{"compound": "Ag3Sn", "space_group": "Pm-3m, cubic", "method": "r2SCAN", "absorption cross section per particle volume (C_abs/V) for a small sphere immersed in water, 400 to 700 nm [μm²/μm³]": 20, "absorption cross section per particle volume (C_abs/V) for a small sphere immersed in water, 700 to 1350 nm [μm²/μm³]": 2.2}
{"compound": "Ca3Pd2", "space_group": "R-3", "method": "r2SCAN", "absorption cross section per particle volume (C_abs/V) for a small sphere immersed in water, 400 to 700 nm [μm²/μm³]": 35, "absorption cross section per particle volume (C_abs/V) for a small sphere immersed in water, 700 to 1350 nm [μm²/μm³]": 6.3}
{"compound": "Sr2Ag2Al", "space_group": "Fdd2, orthorhombic", "method": "r2SCAN", "absorption cross section per particle volume (C_abs/V) for a small sphere immersed in water, 400 to 700 nm [μm²/μm³]": 37, "absorption cross section per particle volume (C_abs/V) for a small sphere immersed in water, 700 to 1350 nm [μm²/μm³]": 4.3}
{"compound": "Hf4NbIr3", "space_group": "I4/mmm, tetragonal", "method": "r2SCAN", "absorption cross section per particle volume (C_abs/V) for a small sphere immersed in water, 400 to 700 nm [μm²/μm³]": 11, "absorption cross section per particle volume (C_abs/V) for a small sphere immersed in water, 700 to 1350 nm [μm²/μm³]": 4.2}